Relaxed structures from a DFT study of a Ge vacancy near the interface of HfO2/SiO2 on Si0.75Ge0.25(001) strained to Si

They can include metastable forms and reference structures, such as a clean host or a free molecule. Learned potentials proposed many of the starting structures, and made any amorphous part.

A periodic cell (Ge43H8Hf66O260Si200, charge +1, net moment 1 μB), relaxed in HSE06:
577
Lattice="10.8885 10.8885 0 -10.8885 10.8885 0 1.0626 -0.3853 38.1647" pbc="T T T"
O -7.976 13.634 0.117
O 2.874 13.647 0.116
O -2.557 8.135 0.166
Si -1.388 9.26 0.214
Si 4.075 14.747 0.233
Si -6.808 14.767 0.23
O -2.531 19.019 0.153
Si -1.375 20.158 0.208
Si 1.992 7.012 0.324
Si -6.791 9.376 0.31
Si 4.064 9.38 0.265
Si 1.619 12.637 0.336
Si 2.015 17.951 0.305
Si 1.637 1.786 0.378
Si -3.646 6.966 0.412
Si -3.662 17.888 0.401
Si -3.341 12.678 0.483
Si 7.605 12.72 0.533
Si -1.729 14.472 0.495
Si -1.562 3.581 0.64
Si 0.268 8.136 1.519
Ge 2.841 10.943 1.54
Si 0.261 19.019 1.518
Ge -5.285 8.146 1.649
Ge 5.631 8.244 1.609
Ge -8.088 10.931 1.587
Si -2.358 10.932 1.648
Si -5.167 13.686 1.605
Si 5.73 13.677 1.611
Si 3.078 16.385 1.643
Si 3.107 5.48 1.692
Si 8.574 10.941 1.655
Ge -2.588 16.278 1.739
Ge -2.543 5.389 1.769
Ge 0.078 13.646 1.766
Ge 0.274 2.767 2.01
Si -6.399 12.089 2.772
Si 4.328 12.262 2.916
Si -1.019 6.76 2.965
Si -9.376 9.499 3.015
Si 1.528 9.537 2.974
Ge -3.866 9.602 2.956
Ge 7.048 9.642 2.978
Ge 1.559 15.104 3.001
Si -1.077 17.669 2.963
Si -6.55 6.782 3.124
Si 4.371 6.867 3.066
Si -1.078 1.271 3.222
Si -3.951 4.097 3.153
Si -1.115 12.188 3.176
Si -3.972 14.993 3.155
Ge 1.958 4.128 3.36
Ge 2.947 13.615 4.336
Ge -2.514 19.015 4.341
Si -2.525 2.707 4.436
Ge -2.459 8.135 4.37
Si -7.978 8.173 4.383
Si 2.913 8.209 4.36
Si -5.278 10.909 4.438
Si 5.62 10.939 4.375
Si -2.545 13.603 4.421
Si 0.19 16.385 4.438
Si 5.559 5.448 4.48
Si -5.232 5.461 4.529
Si 0.265 5.469 4.468
Si -10.627 10.813 4.524
Si 0.26 10.85 4.471
Si 3.92 4.062 5.46
Si -3.937 12.286 5.748
Si -1.144 4.087 5.787
Si -3.848 6.821 5.832
Si 6.981 6.795 5.807
Si 1.534 6.907 5.762
Si -6.631 9.52 5.79
Si -1.168 9.55 5.771
Si 4.278 9.558 5.756
Si 1.59 12.263 5.792
Si 6.977 12.258 5.753
Si -1.171 14.981 5.778
Si 4.256 14.981 5.781
Si 1.552 17.724 5.76
Si -1.175 20.366 5.789
Si -9.317 12.223 5.856
Ge -5.493 13.618 6.957
Ge 2.846 5.456 7.097
Si 5.63 8.186 7.148
Ge -2.569 10.906 7.137
Ge 8.338 10.874 7.133
Si 0.198 13.617 7.147
Ge 5.607 13.601 7.146
Si 0.194 2.716 7.172
Si -2.481 5.463 7.175
Si -5.238 8.181 7.172
Ge 0.143 8.182 7.183
Si -7.954 10.896 7.188
Si 2.955 10.934 7.159
Si -2.533 16.339 7.15
Ge 2.894 16.351 7.157
Ge 0.151 19 7.178
Ge -4.029 14.988 8.429
Si -1.178 1.35 8.524
Ge -3.902 4.116 8.542
Si 1.512 4.105 8.539
Si -6.586 6.803 8.537
Si 4.286 6.789 8.49
Ge 1.548 9.587 8.539
Si -1.175 12.263 8.507
Si 1.522 14.985 8.542
Si -1.184 6.802 8.597
Ge -9.362 9.533 8.555
Si -3.903 9.536 8.558
Si 6.981 9.521 8.551
Si -6.637 12.261 8.555
Si 4.278 12.256 8.581
Si -1.213 17.656 8.592
Si 2.914 2.789 9.886
Si 0.181 5.443 9.946
Si -5.277 5.462 9.942
Si 5.582 5.455 9.912
Si -2.553 8.182 9.938
Ge 2.93 8.151 9.918
Si 8.33 8.17 9.932
Si -5.228 10.924 9.911
Si 0.114 10.899 9.904
Si 5.665 10.903 9.926
Si 11.006 10.879 9.91
Ge -2.617 13.585 9.876
Si 2.925 13.675 9.893
Si 0.172 16.318 9.939
Ge -7.945 8.15 9.953
Ge 8.336 13.573 9.95
Si 1.523 1.389 11.117
Si 1.523 12.282 11.117
Si -1.255 14.99 11.236
Si -1.211 4.105 11.277
Si 4.273 4.106 11.34
Si -3.93 6.827 11.275
Si 1.536 6.8 11.316
Si 6.944 6.814 11.255
Si -1.22 9.544 11.339
Si 4.344 9.535 11.26
Si 9.663 9.531 11.342
Si -6.542 9.558 11.266
Si 4.283 14.995 11.348
Si 1.529 17.677 11.318
Si -3.921 12.228 11.376
Si 6.972 12.217 11.392
Ge 0.145 2.649 12.537
Ge -7.961 10.986 12.491
Ge 2.925 10.976 12.482
Ge 0.113 13.537 12.51
Ge -2.587 5.469 12.681
Si 2.95 5.529 12.693
Ge -5.23 8.189 12.735
Si 0.178 8.174 12.666
Ge 5.653 8.174 12.731
Si -5.26 13.616 12.744
Ge -2.599 16.353 12.668
Si 2.947 16.412 12.695
Si 0.178 19.057 12.668
Si -2.584 10.86 12.782
Si 8.31 10.851 12.791
Si 5.631 13.612 12.753
Ge 1.54 4.068 13.872
Si -9.273 9.584 13.857
Si 1.615 9.583 13.856
Ge 1.516 14.951 13.851
Si -1.153 12.195 14.046
Si 4.25 12.209 14.049
Si -1.185 17.726 14.05
Si -1.174 6.842 14.059
Si -6.631 12.214 14.053
Si 9.743 12.194 14.052
Si -3.94 14.983 14.141
Si 6.954 14.983 14.146
Si 4.208 6.905 14.177
Si 4.207 17.798 14.172
Ge -3.879 9.515 14.335
Ge 7.006 9.505 14.332
Si 2.614 2.495 15.221
Si -0.005 5.202 15.211
Si 2.598 13.381 15.207
Si -0.016 16.088 15.204
Si 0.523 0.167 15.284
Si -2.209 2.956 15.305
Si -7.658 8.768 15.334
Si 3.228 8.766 15.333
Si 0.517 11.053 15.279
Si -2.216 13.844 15.303
Si 5.815 5.748 15.442
Si -5.071 5.754 15.438
Si -5.859 10.417 15.373
Si 5.026 10.414 15.369
Si -2.655 7.823 15.621
Si 8.229 7.816 15.62
O 1.538 1.371 15.711
O 1.528 12.258 15.71
O -1.108 4.093 15.761
O -1.115 14.981 15.76
O -3.846 6.744 15.864
O 7.042 6.734 15.871
H 0.754 5.808 16.323
H 0.749 16.697 16.31
O 3.024 14.183 16.548
O 3.039 3.285 16.569
O -2.747 13.077 16.642
O 8.151 13.076 16.644
O 0.28 10.236 16.683
O 0.287 21.129 16.688
O 2.454 8.65 16.803
H -5.617 10.848 16.779
H 5.273 10.842 16.775
O 2.457 19.54 16.804
O 5.106 5.391 16.862
O 5.108 16.288 16.859
O -2.009 8.057 17.114
O -2.006 18.944 17.109
Si 1.257 9.362 17.662
Si 1.261 20.251 17.665
O -4.432 14.423 18.045
O 6.462 14.429 18.033
Si 2.572 3.373 18.114
Si -3.044 13.597 18.146
Si 7.847 13.599 18.146
Si 2.569 14.263 18.098
O 1.055 3.979 18.223
O -0.86 5.908 18.161
O 1.053 14.869 18.217
O -0.86 16.797 18.158
Si 5.301 4.638 18.271
Si 5.302 15.528 18.264
Si -1.113 7.494 18.356
O 0.315 8.249 18.357
Si -1.112 18.383 18.353
O 0.316 19.138 18.355
O -1.676 3.469 18.62
O -1.678 14.357 18.616
O -8.237 12.788 18.739
O 2.648 12.786 18.719
O 3.811 4.207 18.774
Si -0.4 4.484 18.801
O -8.942 10.263 18.818
O 1.941 10.265 18.814
O 3.812 15.091 18.759
Si -0.401 15.372 18.797
O -3.433 12.381 19.111
O 7.449 12.388 19.113
O -4.96 5.555 19.442
O 5.933 5.558 19.443
Si -8.844 11.637 19.676
Si 2.043 11.642 19.666
O -1.88 7.745 19.788
O -1.879 18.633 19.785
O 0.541 1.251 20.047
O 0.542 12.147 20.041
O -4.237 10.072 20.13
O 6.649 10.075 20.128
O -0.188 4.708 20.373
Si -3.371 11.432 20.404
Si 7.513 11.435 20.404
O -0.189 15.594 20.369
O -1.779 11.14 20.606
O 9.105 11.141 20.604
Si -4.521 5.182 20.959
O -7.98 11.459 21.021
O 2.91 11.468 21.01
Si -4.519 16.071 20.96
Si -0.519 1.021 21.216
O -3.08 4.528 21.239
Si -0.514 11.912 21.214
O -3.079 15.416 21.24
Si -1.703 7.981 21.386
Si -1.701 18.87 21.383
Hf -4.903 8.793 21.456
Hf 5.987 8.793 21.453
O -5.624 15.049 21.595
O 5.263 15.048 21.594
O -4.526 6.655 21.658
O 6.365 6.654 21.659
O 3.235 5.759 21.832
O -0.542 8.938 21.775
O -3.835 12.097 21.791
O 7.051 12.1 21.791
O 3.236 16.649 21.833
O -0.538 19.825 21.772
Hf -1.192 4.455 21.987
O -6.745 8.228 22.046
O 4.145 8.226 22.042
Hf -1.19 15.345 21.986
O -0.871 2.406 22.057
O -0.869 13.295 22.057
O -1.585 6.567 22.227
O -3.05 8.552 22.199
O 7.841 8.553 22.196
O -1.585 17.455 22.225
O 2.843 3.147 22.331
O 1.55 7.707 22.311
O 2.84 14.037 22.328
O 1.549 18.594 22.315
Si 3.876 4.37 22.356
Si 3.874 15.259 22.356
O 0.133 0.271 22.498
Si 3.008 7.189 22.534
O 0.144 11.162 22.492
Si 3.008 18.078 22.537
O -5.485 10.256 22.737
O 5.407 10.253 22.736
Hf -7.763 11.922 22.93
Hf 3.123 11.925 22.922
O 0.376 4.799 23.308
Hf 0.691 9.235 23.289
O 0.376 15.689 23.308
Hf 0.689 20.122 23.292
O -8.304 9.96 23.446
O 2.588 9.962 23.439
Hf -3.325 6.63 23.485
Hf -3.324 17.519 23.485
Hf -4.32 11.734 23.682
Hf 6.568 11.734 23.682
O -6.01 12.82 23.735
O 4.876 12.817 23.731
O 1.575 1.817 23.877
O 1.576 12.706 23.877
O 3.83 4.6 24.01
O -4.43 5.005 23.99
O 3.83 15.487 24.01
O -4.429 15.894 23.99
Hf -0.462 1.54 24.113
O -2.046 4.86 24.105
Hf -0.461 12.43 24.109
O -2.045 15.75 24.105
O 3.339 7.211 24.206
O -5.019 7.603 24.209
O 5.87 7.603 24.209
O -2.492 12.869 24.163
O 8.396 12.868 24.164
O 3.339 18.098 24.209
Hf 1.833 3.827 24.334
Hf -6.453 9.192 24.289
Hf 4.435 9.193 24.287
Hf 1.833 14.716 24.335
O 0.563 7.827 24.821
O 0.563 18.715 24.824
Hf -0.474 6.03 24.886
O -2.172 7.433 24.942
O -0.253 10.612 24.896
O 10.637 10.612 24.902
Hf -0.474 16.919 24.888
O -2.172 18.323 24.942
O -4.675 10.151 25.053
O 6.213 10.151 25.053
Hf 5.032 5.914 25.154
O -7.183 11.214 25.235
O 3.704 11.213 25.234
Hf -3.4 14.493 25.178
Hf 7.488 14.492 25.179
Hf 5.031 16.802 25.155
O 0.109 3.06 25.421
O 0.108 13.948 25.42
O 1.366 5.481 25.612
O 1.365 16.369 25.614
O -4.324 12.562 25.687
O 6.562 12.563 25.684
Hf -6.362 13.072 25.868
Hf 4.525 13.071 25.863
O 2.704 3.004 26.052
O 2.703 13.893 26.052
O -5.314 14.892 26.098
O 5.574 14.892 26.098
Hf 2.146 7.312 26.17
O -7.188 8.768 26.188
O 3.7 8.768 26.186
Hf 2.146 18.201 26.172
O -4.199 6.265 26.495
O 6.69 6.264 26.495
O 3.744 6.023 26.672
O -2.282 9.76 26.68
O 8.605 9.763 26.681
O 3.744 16.91 26.672
O -1.108 5.993 26.765
O -1.11 16.881 26.766
Hf -2.592 7.574 26.942
Hf 8.295 7.575 26.942
Hf -0.363 10.424 26.948
Hf -4.062 10.64 26.911
Hf 6.822 10.638 26.913
O 1.456 0.769 27.031
O 1.276 9.116 27.035
Hf 10.524 10.423 26.954
O 1.454 11.657 27.025
O 1.277 20.005 27.038
O -2.91 3.748 27.074
Hf -7.871 10.465 27.076
Hf 3.017 10.465 27.073
O -2.911 14.636 27.074
O -0.959 1.452 27.21
O -0.962 12.339 27.207
Hf 0.934 2.707 27.319
Hf 0.933 13.596 27.32
O -6.205 11.788 27.515
O 4.686 11.787 27.511
O -4.388 8.824 27.728
O 6.504 8.819 27.727
Hf -4.382 4.915 28.062
Hf -4.384 15.802 28.063
O 1.929 6.891 28.227
O -0.917 7.926 28.183
O 1.931 17.78 28.229
O -0.916 18.817 28.181
O -3.635 12.021 28.345
O 7.257 12.023 28.34
O -0.506 3.908 28.365
O -0.507 14.797 28.363
O 2.238 3.78 28.484
Hf -2.022 13.381 28.539
Hf 8.869 13.381 28.542
O 2.239 14.668 28.484
O -5.986 14.566 28.643
O 4.905 14.568 28.642
Hf 3.374 5.467 28.654
O -2.864 6.166 28.71
Hf 3.374 16.354 28.655
O -2.867 17.057 28.712
Hf -0.931 5.855 28.905
Hf -0.934 16.744 28.904
O -5.677 6.399 29.01
O 5.213 6.396 29.012
O -8.115 9.705 29.039
O 2.772 9.704 29.036
O -0.268 10.321 29.032
O 10.621 10.322 29.038
Hf 0.83 8.505 29.135
Hf 0.831 19.395 29.137
Hf -5.3 12.759 29.366
Hf 5.594 12.764 29.361
O 0.924 1.862 29.539
O 0.924 12.752 29.527
Hf -5.123 8.336 29.556
Hf 5.776 8.331 29.56
O -3.594 14.346 29.574
O 7.297 14.347 29.574
O -5.495 10.48 29.82
O 5.401 10.474 29.809
O -7.163 12.388 30.076
O 3.733 12.387 30.066
O 0.172 6.935 30.278
O 0.171 17.824 30.277
Hf 2.359 2.97 30.366
O -1.625 12.749 30.429
O 9.263 12.748 30.432
Hf 2.362 13.852 30.364
O 2.889 5.109 30.541
O -3.51 8.213 30.54
O 7.389 8.234 30.547
O 2.895 15.988 30.542
Hf -7.293 10.358 30.695
Hf 3.607 10.354 30.685
Hf 0.006 11.368 30.74
Hf 10.894 11.368 30.751
O -1.34 4.634 30.928
O -1.34 15.523 30.923
O 0.913 9.353 31.044
O 0.919 20.24 31.048
O -6.473 8.479 31.07
O 4.422 8.477 31.07
O -5.028 13.365 31.414
O 5.866 13.364 31.41
Hf -2.957 14.119 31.556
Hf 7.933 14.117 31.559
O 1.945 0.836 31.796
O 1.075 3.683 31.835
O 1.953 11.724 31.767
O 1.075 14.564 31.832
Si -0.294 4.49 32.137
Si -3.167 8.408 32.103
Si 7.725 8.413 32.114
Si -0.294 15.372 32.132
O 3.523 3.389 32.222
O 3.527 14.27 32.228
O -3.808 15.802 32.247
O -3.805 4.913 32.251
Hf 0.281 7.86 32.299
Hf 0.283 18.743 32.298
O 2.409 7.211 32.435
O -1.707 7.852 32.365
O -1 10.978 32.441
O 2.411 18.092 32.43
O -1.705 18.736 32.37
O -3.417 9.951 32.486
O 7.478 9.951 32.521
O 9.891 10.982 32.452
Hf 2.527 5.185 32.619
Hf 2.527 16.066 32.619
Si -6.054 13.481 32.679
Si 4.842 13.473 32.677
O 0.363 5.81 32.779
O -3.06 12.595 32.809
O 7.833 12.597 32.816
O 0.364 16.69 32.777
O -4.366 7.585 32.925
O 6.519 7.586 32.92
O -7.661 9.835 32.885
O 3.219 9.831 32.874
O 4.258 11.998 33.05
O 4.744 5.948 33.109
Hf -6.818 7.946 33.126
Hf 4.068 7.949 33.133
Si -2.467 11.132 33.087
Si 8.429 11.138 33.11
O -6.638 12.013 33.073
O 4.752 16.834 33.12
Si -8.14 11.354 33.18
Si 2.751 11.354 33.153
O -1.096 14.463 33.247
O -1.088 3.587 33.261
Si -4.49 5.936 33.257
Si 6.392 5.937 33.251
O -5.457 14.198 34.019
O 5.451 14.173 34.018
O 0.319 8.703 34.103
O 0.322 19.591 34.098
O 1.946 0.771 34.517
O 1.93 11.671 34.47
O 2.45 5.189 34.586
O 2.456 16.081 34.585
O -3.667 5.835 34.666
O -2.611 10.946 34.712
O 8.299 10.966 34.738
O -3.682 16.728 34.663
Si -0.875 3.437 34.911
Si -0.884 14.314 34.899
O 3.447 7.589 35.001
O 3.438 18.494 34.99
O 0.641 2.878 35.276
O 0.642 13.771 35.253
O -1.601 7.455 35.427
O -2.064 13.376 35.445
O 8.819 13.407 35.449
O -1.244 15.786 35.445
O -1.604 18.344 35.416
O 3.504 2.525 35.537
O -1.218 4.906 35.474
Si -0.104 8.124 35.533
O 3.512 13.403 35.509
Si -5.762 13.676 35.542
Si 5.136 13.663 35.545
Si -0.107 19.013 35.528
Si 1.972 1.954 35.633
Si -2.374 6.049 35.63
Si 2.464 6.431 35.612
Si 1.976 12.839 35.598
Si -2.384 16.942 35.62
Si 2.462 17.332 35.6
Si -3.065 12.122 35.714
Si 7.848 12.139 35.747
O -4.673 12.456 35.677
O 6.234 12.452 35.711
O 0.967 6.978 35.91
O 0.958 17.859 35.898
O -0.057 9.194 36.792
O -5.422 14.672 36.796
O 5.454 14.666 36.797
O -0.046 20.086 36.783
O 1.869 1.3 37.121
O 2.852 5.834 37.086
O -3.002 5.978 37.129
O 1.884 12.141 37.057
O 2.872 16.764 37.075
O -3.006 16.88 37.12
H 5.717 9.553 37.186
O -2.766 11.653 37.226
H -5.113 9.626 37.283
O 8.205 11.705 37.255
H -0.179 14.538 37.346
H 0.043 3.622 37.498
O 4.046 7.84 38.039
O -6.876 7.94 38.007
